Compound, Symmetry, System, Theory, Remark, Result
Cd3SnSe4, I-42m, "Al(Sn) center, site fraction 1/4", HSE06, -, substitutional energy -0.57 eV
Al2C(11-20) surface, P-3m1, t_film = 6.2 Å, r2SCAN, -, mean density of states in a window of roughly ±0.2 eV centred on EF 0.185 states/eV per atom
W2Se3Te, P2/m, "two-dimensional crystal, 1 layer thick", LDA, -, hole effective mass mh* harmonically averaged over directions 0.510 m₀
Hf2TiInC, P4/mmm, "V(C)⁰ center, 30 atoms per supercell, pure elements as reference", PBEsol, -, E_form 2.30 eV
AuTlSb, Pna2_1, "Ag(Tl) center (site 2 of 2), site fraction 1/8", vdW-DF2, -, substitutional energy 0.53 eV
UPdGa, P-62m, "(10-10) surface, 17.6 Å film", MACE-MPA-0 (machine-learned potential), -, surface energy per unit area 1.48 J/m^2
Sc2Co3Ga(10-10) surface, P6_3/mmc, t_film = 8.6 Å, HISS, -, calculated band-gap energy 0.00 eV
SrPtAuAl5(100) surface, Imm2, t_film = 6.2 Å, PBEsol, -, surface energy per unit area 1.23 J/m^2
PbHfO3 (lead hafnate), P2_1/m, "(010)-oriented surface, t_film = 6.9 Å", PET-MAD-S 1.6 (machine-learned potential), -, surface energy per unit area 0.89 J/m^2
Ca3Co2O6, R-3c, "Mg substituting for Co (site 1 of 2), 1 in 8", PBEsol, -, mean density of states in a window of roughly ±0.4 eV centred on EF 0.440 states/eV per atom; spin polarization P close to the Fermi level -60.59 %; M_tot per cell 12.99 μ_B; maximum spin magnetic moment on a single atom 2.750 μ_B
Cd2HgS3, P3m1, -, PBE0@PBE, -, calculated Eg (direct) 1.975 eV
Co4Ni, Immm, "(001) surface, 18.3 Å film", r2SCAN, -, magnetic moment per atom 1.60 μB per atom
Mn5Si3-type Zr5Si3, P6_3/mcm, "Sn(Si) center, site fraction 1/12", r²SCAN+rVV10+SOC, doubtful: it includes the strain energy of another functional's geometry, substitutional energy 0.88 eV
ScInS2, P6_3/mmc, -, rMS-RPBEl, -, hole effective mass mh* harmonically averaged over directions 0.304 m₀
Zr2AsN, -, "film, in (110) orientation,, ≈8-Å-thick layer, film plane {100} in the underlying cubic frame, outermost As exchanged for C", r2SCAN, doubtful, mean density of states in a window of roughly ±0.2 eV centred on EF 0.323 states/eV per atom
Ba4SbS2, P2_1/m, "Ba(i)⁰ center, 28 atoms per supercell, pure elements as reference", PET-MAD-S 1.6 (machine-learned potential), -, E_form 2.49 eV